Simulation summary

When Mg4MnSe5 (#82) is calculated with r2SCAN+rVV10 and HSE06 (remark: signs depend on the cell's orientation), the piezoelectric strain coefficient (d14) is 7.3 pC/N, the piezoelectric strain coefficient (d15) is 5.5 pC/N, the piezoelectric strain coefficient (d31) is 2.7 pC/N and the piezoelectric strain coefficient (d36) is 7.3 pC/N.
When aluminum orthophosphate (AlPO4) (#4) is calculated with r²SCAN (remark: signs depend on the cell's orientation), the piezoelectric strain coefficient (d34) is -5.9 pC/N and the piezoelectric strain coefficient (d36) is 0.2 pC/N.
We ran r2SCAN+rVV10 and r2SCAN on cadmium(II) selenide (CdSe) (#186) (remark: signs depend on the cell's orientation) and found that its piezoelectric strain coefficient (d15) is -11.2 pC/N, its piezoelectric strain coefficient (d31) is -3.5 pC/N and its piezoelectric strain coefficient (d33) is 6.8 pC/N.
We ran r²SCAN on Ag3VS4 (Pmn21) (remark: signs depend on the cell's orientation) and found that its piezoelectric strain coefficient (d15) is 13.6 pC/N, its piezoelectric strain coefficient (d24) is 22.2 pC/N, its piezoelectric strain coefficient (d31) is 10.1 pC/N, its piezoelectric strain coefficient (d32) is 8.3 pC/N and its piezoelectric strain coefficient (d33) is -13.7 pC/N.
When PtO2 (P63mc) is calculated with r2SCAN+rVV10 and r2SCAN (remark: signs depend on the cell's orientation), the piezoelectric strain coefficient (d15) is 5.1 pC/N, the piezoelectric strain coefficient (d31) is 0.1 pC/N and the piezoelectric strain coefficient (d33) is -0.8 pC/N.
When ZrTe5 (Cm) is calculated with r2SCAN+rVV10 and r2SCAN (remark: signs depend on the cell's orientation), the piezoelectric strain coefficient (d11) is -1.9 pC/N, the piezoelectric strain coefficient (d12) is -4.1 pC/N, the piezoelectric strain coefficient (d13) is -7.5 pC/N, the piezoelectric strain coefficient (d15) is -53.7 pC/N, the piezoelectric strain coefficient (d24) is -39.7 pC/N and the piezoelectric strain coefficient (d26) is -113 pC/N.
When NiSc2TiO6 (#146) is calculated with r2SCAN+U and HSE06 (remark: signs depend on the cell's orientation), the piezoelectric strain coefficient (d11) is -0.4 pC/N, the piezoelectric strain coefficient (d14) is 1.9 pC/N, the piezoelectric strain coefficient (d15) is -4.1 pC/N, the piezoelectric strain coefficient (d22) is -0.3 pC/N, the piezoelectric strain coefficient (d31) is 0.4 pC/N and the piezoelectric strain coefficient (d33) is -6.4 pC/N.
When HgCd2S3 (#9) is calculated with r2SCAN+rVV10 and r2SCAN (remark: signs depend on the cell's orientation), the piezoelectric strain coefficient (d31) is 5.7 pC/N, the piezoelectric strain coefficient (d32) is 6.1 pC/N, the piezoelectric strain coefficient (d33) is -11.7 pC/N and the piezoelectric strain coefficient (d35) is -0.5 pC/N.
We ran r2SCAN+rVV10 and r2SCAN on Be2(BO3)(OH)·H2O (#1) (remark: signs depend on the cell's orientation) and found that its piezoelectric strain coefficient (d31) is 0.1 pC/N, its piezoelectric strain coefficient (d32) is 0.4 pC/N, its piezoelectric strain coefficient (d33) is 1.7 pC/N, its piezoelectric strain coefficient (d34) is 7.1 pC/N, its piezoelectric strain coefficient (d35) is 0.3 pC/N and its piezoelectric strain coefficient (d36) is -0.2 pC/N.
When Mg2ScWO6 (P1) is calculated with r2SCAN+U and HSE06 (remark: signs depend on the cell's orientation), the piezoelectric strain coefficient (d21) is -2.5 pC/N, the piezoelectric strain coefficient (d22) is 2.4 pC/N, the piezoelectric strain coefficient (d23) is -0.1 pC/N, the piezoelectric strain coefficient (d24) is 2.5 pC/N, the piezoelectric strain coefficient (d25) is -2.5 pC/N and the piezoelectric strain coefficient (d26) is 1.5 pC/N.
When MgInAlS4 (I-4) is calculated with r²SCAN (remark: signs depend on the cell's orientation), the piezoelectric strain coefficient (d14) is 8.3 pC/N, the piezoelectric strain coefficient (d15) is 0.4 pC/N, the piezoelectric strain coefficient (d31) is 0.1 pC/N and the piezoelectric strain coefficient (d36) is 11.4 pC/N.
We ran r2SCAN+rVV10 and r2SCAN on ZnGa2Te2Se2 (C2) (remark: signs depend on the cell's orientation) and found that its piezoelectric strain coefficient (d34) is -0.1 pC/N and its piezoelectric strain coefficient (d36) is 1.0 pC/N.